Simulation summary

Sr$_{2}$HfZrO$_{6}$ (P4/mmm), lattice parameters set to Ba$_{2}$HfZrO$_{6}$ values
functional: revPBE
remark: doubtful
hole mass (harmonic mean over directions): 1.321 m_e

InGaAlSb3 (P3m1)
functional: PBEsol
lowest optical phonon at the zone centre (negative if imaginary): 33.30 cm⁻¹

PbMgSe2 (P3m1)
functional: HSE06@PBE
computed smallest direct gap: 1.964 eV

ScInTe$_{3}$, two-dimensional (2D) nanosheet
functional: HSE06
computed band gap: 1.1 eV

Pb$_{2}$ZnS$_{2}$Te (I4mm), pressurized to 6 GPa
functional: PBE
density of states within about 0.2 eV of the Fermi level: 0.218 states/eV per atom

SiGe (P-6m2), -1.6% uniaxial strain along [11-20]
functional: Tersoff (force field)
lowest optical phonon at the zone centre (negative if imaginary): 84.55 cm⁻¹

PbSi4CGe4 (R3m)
functional: LAK
remark: doubtful: it includes the strain energy of another functional's geometry
formation energy: 0.4 eV/atom

AuCu$_{2}$ (P$\bar{3}$m1), under uniaxial strain of -1% in the [0001] direction
functional: LDA
mean transverse strain: 0.320 %

Pt$_{3}$NiAl$_{4}$ (R3)
functional: rSCAN
remark: doubtful
density of states within about 0.2 eV of the Fermi level: 0.179 states/eV per atom

In4N3Sb (P3m1), at 2 GPa
functional: PBEsol
density of states within about 0.2 eV of the Fermi level: 0.245 states/eV per atom

HfTi$_{3}$Se$_{6}$S$_{2}$, two-dimensional (2D) nanosheet
functional: PBEsol
remark: doubtful
work function: 5.4 eV

HfZr$_{3}$O$_{8}$ (Pmm2), (010) plane strained biaxially by +1%
functional: HSE06@PBE
computed smallest direct gap: 6.209 eV

Be$_{2}$Ta (Fd$\bar{3}$m), pressurized to 12 GPa
functional: PBE
remark: without LO-TO splitting
highest zone-center phonon: 685 cm-1

SrScGeH (P$\bar{6}$m2)
functional: PBE
shear modulus (Hill average): 27.40 GPa
Young's modulus (Hill average): 69.25 GPa
Poisson's ratio (Hill average): 0.264
longitudinal speed of sound in a polycrystal: 4.625 km/s
transverse speed of sound in a polycrystal: 2.621 km/s
elastic Debye temperature: 312.2 K

Pt3Sn7 (Im-3m)
functional: PW91
remark: doubtful: it includes the strain energy of another functional's geometry
formation energy: -0.3 eV/atom

MoCo$_{2}$ (Fd$\bar{3}$m)
functional: LDA
density of states within about 0.2 eV of the Fermi level: 1.843 states/eV per atom
largest spin moment on one atom: 0.001 μB